DFT results

[PBE0-D3(BJ)/SMD//B3LYP-D4] the aqueous cleavage of the Si-Ge bond of Si(GeH3)(SiH3)(OH)-GeH3 (a cluster model of SiGe) by water, 3 further explicit waters, in pure water, direct path with no adduct (remark: this method missed its lab check; the change with temperature is unreliable; ωB97M-V's barriers for Ge and SiGe are far above those from measured etch rates): log10 of the Eyring rate per bond in s⁻¹ (80 °C, in pure water) = -1.0, log10 of the Eyring rate per bond in s⁻¹ (160 °C, in pure water) = -0.1
[r2SCAN] a-InGaZnO (In:Ga:Zn = 1:3:2), O atom (bonded to 2 Ga and 2 Zn; 3.56 Å from the defect) at interstitial H (charge -1; as a hydroxyl; nearest metals Zn at 2.7 Å, Ga at 2.7 Å, Ga at 2.9 Å, In at 2.9 Å and Ga at 3.2 Å) (remark: such values missed their lab check; a learned potential made the glass; metals trap two of the electrons, and in HSE06 such forms are almost never as stable as charge +1): quadrupole coupling C_Q of ¹⁷O = -2.85 MHz, field-gradient asymmetry η = 0.77
[PW6B95-D3(BJ)//ωB97X-D3(BJ)] the gas-phase ligand exchange SiH3OCH3 + AlH3 → SiH4 + AlH2(CH3O) (remark: not checked against measurements): activation enthalpy at 298 K (from separated reactants, singlet path) = -53.5 kJ/mol
[HSE06] zinc blende InP [F-43m], phosphorus-on-indium antisite, charge +1, spin 1/2, about C3v symmetry, nucleus: P with 3 In at 2.56 to 2.57 Å and 1 P at 2.61 Å, with the most spin (remark: its structure isn't quite that of the measured centre; the isotropic part lacks core polarization): principal ³¹P hyperfine value (smallest in size) = 658 MHz, principal ³¹P hyperfine value (middle in size) = 658 MHz, principal ³¹P hyperfine value (largest in size) = 984 MHz
[LDA on rescaled PBEsol geometries] Ni [Fm-3m], close-packed ledge of type A, with a fourfold microfacet, on (111)-oriented surfaces, non-reconstructed (557) vicinal slab, 1 ML step height, 12.0 Å terrace width (remark: the same calculation in r2SCAN+rVV10 missed its lab check): step formation energy per period = 467 meV, step formation energy per length = 192.7 meV/Å
[r²SCAN on HSE06 geometries] h-BN [P63/mmc], carbon atom occupying a boron lattice site complexed with a carbon atom occupying a boron lattice site, at the measured lattice, charge +1, spin 1/2, about C2v symmetry, nucleus: B with 3 N at 1.43 to 1.47 Å, 2.51 Å from the atom with the most spin, mean of 2 alike (remark: in a test radical the isotropic part was over 25% off the all-electron value): isotropic ¹¹B hyperfine coupling a = 0.03 MHz, axial ¹¹B hyperfine coupling b (A∥ = a + 2b) = -0.95 MHz
[r²SCAN ΔSCF] a-InGaZnO (In:Ga:Zn = 3:1:1), In atom (with a share of the trapped electrons; neighbours O at 2.15, 2.17, 2.23, 2.32 and 2.33 Å; nearest metal Ga at 3.03 Å; 1.99 Å from the defect) at an O vacancy with one H 2.2 Å away (charge -1; as H on metal; the missing O was bonded to 4 In; the metals nearest to the vacant site are In at 1.8 Å, In at 2.0 Å, In at 2.4 Å, In at 2.6 Å and In at 3.7 Å) (remark: not checked against measurements; a learned potential made the glass; it may ionize in a larger cell; metals trap two of the electrons, and in HSE06 such forms are almost never as stable as charge +1; without the cell's charged background, about 0.2 eV higher per unit of positive charge): core-level In 3d binding-energy shift (relative to its element's mean in the defect-free film) = -0.24 eV
[ωB97M-V/SMD//B3LYP-D4] aqueous oxidation of the Si-H bond of SiH-H on an edge of a ten-atom cage cut from silicon and capped with H, as on a (100) face (a cluster model of silicon) by H2SO5, 3 additional explicit water molecules, 1 M preassociated etchant, single-step oxidation (remark: this method missed its lab check; B3LYP-D4 and ωB97M-V disagree, so the saddle may be misplaced; probably too high, as this functional overestimates saddles with a long O-O bond): gas-phase electronic part of the Gibbs energy barrier at 25 °C = 133.1 kJ/mol, continuum solvation part of the Gibbs energy barrier at 25 °C = -36.7 kJ/mol, zero-point part of the Gibbs energy barrier at 25 °C = -8.9 kJ/mol, thermal enthalpy part of the Gibbs energy barrier at 25 °C = 3.8 kJ/mol, entropic (-TΔS) part of the Gibbs energy barrier at 25 °C = 48.6 kJ/mol
[HSE06-D3(BJ) on r²SCAN+rVV10 geometries] ZrSSe over PtSe2 (Se, Zr and S planes from the bottom up) at the AbC AbC/AbC BcA midpoint stacking, site letters run upward, cations lowercase and anions uppercase, layers constrained to equal in-plane lattice constants (remark: not checked against measurements; sensitive to the layer spacing, which this method didn't relax): energy relative to AbC AbC stacking = 56.01 meV per unit cell
[r²SCAN on HSE06 geometries] C [Fd-3m], Mg on C's site next to S on C's site, charge -1, spin 1/2, about Cs symmetry, nucleus: C with 4 C at 1.53 to 1.55 Å, 2.52 Å from the atom with the most spin, mean of 2 alike (remark: this charge is never the stable one; probably depends on the cell's size; in a test radical the isotropic part was over 25% off the all-electron value): isotropic ¹³C hyperfine coupling a = 26.8 MHz, axial ¹³C hyperfine coupling b (A∥ = a + 2b) = 0.62 MHz
[PBEsol ΔSCF on r²SCAN+rVV10 geometries] bare wurtzite ZnO(10-10), surface O atom (bonded to 3 Zn, and to Zn of the adsorbate; level with the adsorbate-free surface's top heavy atom) beside the adsorbed product of the step ZnEt2 → ZnEt* + Et*, coverage 0.75 per nm² (remark: its lab check passed, but had no case like this; the product may have lower forms): core-level O 1s binding energy (from the vacuum level of the adsorbate-free surface, calibrated to one measured line) = 535.61 eV, core-level O 1s binding-energy shift (relative to the substrate's own line) = -0.01 eV
[harmonic transition-state theory on optB88-vdW//rev-vdW-DF2] reaction of adsorbed Al(N(CH3)2) with adsorbed H to form adsorbed Al and adsorbed HN(CH3)2 on the Al/Ru-terminated RuAl(110) surface (remark: the same calculation in rev-vdW-DF2 missed its lab check on barriers; the saddle is only one stage's, and another may be higher; DFT didn't follow the whole path): log10 of the forward rate constant in s⁻¹ (200 °C, per site at unit coverages) = -1.0, log10 of the forward rate constant in s⁻¹ (300 °C, per site at unit coverages) = 1.4, log10 of the forward rate constant in s⁻¹ (400 °C, per site at unit coverages) = 3.0, log10 of the backward rate constant in s⁻¹ (300 °C, per site at unit coverages) = 7.0